Compound & Symmetry & System & Method & Remark & Result \\
\hline
H-covered diamond(001)-2×1 & - & neutral N atom on C's site, 1.01 nm² cell & r2SCAN+rVV10 & a carrier lies partly on the slab's underside & Bader charge of the N atom (in the sixth atomic layer) -1.01 e; Bader charge of the N atom (in the ninth atomic layer) -1.02 e; Bader charge of the N atom (in the top atomic layer, without that site's H) -0.88 e \\
hexagonal La2O3 & P-3m1 & interstitial N & r²SCAN & - & nitrogen Bader net charge at a total defect charge of +3 0.40 e; nitrogen Bader net charge at a total defect charge of +2 0.10 e; nitrogen Bader net charge at a total defect charge of +1 -0.18 e; nitrogen Bader net charge at a total defect charge of 0 -0.59 e; nitrogen Bader net charge at a total defect charge of -1 -0.98 e \\
monoclinic HfO2 & - & nitrogen at the oxygen position, on the 4e site with 3 Hf + 1 O neighbours at a mean 2.19 Å & r²SCAN & - & nitrogen Bader net charge at a total defect charge of +5 0.38 e; nitrogen Bader net charge at a total defect charge of +4 0.05 e; nitrogen Bader net charge at a total defect charge of +2 -0.58 e; nitrogen Bader net charge at a total defect charge of 0 -1.27 e; nitrogen Bader net charge at a total defect charge of -1 -1.67 e \\
ordered PbZr0.5Ti0.5O3 & R3m & nitrogen at an interstitial site & r²SCAN & - & nitrogen Bader net charge at a total defect charge of +3 0.40 e; nitrogen Bader net charge at a total defect charge of 0 -0.52 e; nitrogen Bader net charge at a total defect charge of -1 -0.85 e \\
4H-SiC(000-1) covered by adsorbed hydrogen & - & neutral N atom on Si's site, 0.98 nm² cell & r2SCAN+rVV10 & includes a rearrangement of the surface; the dopant has lost some of that site's bonds; charges from the smooth valence density & Bader charge of the N atom (in the second atomic layer) -0.86 e; Bader charge of the N atom (in the fourth atomic layer) -0.71 e \\
3R-MoS2 & R3m & N on S's site, on the 3a site with 3 Mo neighbours at a mean 2.40 Å & r2SCAN+rVV10 & - & nitrogen Bader net charge at a total defect charge of 0 -1.12 e; nitrogen Bader net charge at a total defect charge of -1 -1.17 e \\
Ti3AlC(001)/a-HfO2/Ti3AlC(001) stack with an interstitial N & - & in the electrode's outer plane at interface 1, 7.2×10¹³ per cm² & PBEsol & one site in one model & q_B(N), the net Bader charge -2.06 e \\